r²SCAN+rVV10 run on Tl4GeTe3 [Cc] finished: shear modulus = 12 GPa, Young's modulus E = 31 GPa
r²SCAN run on Li2Ag2SiSe4 [Ccce] finished: heat of formation = -0.68 eV atom⁻¹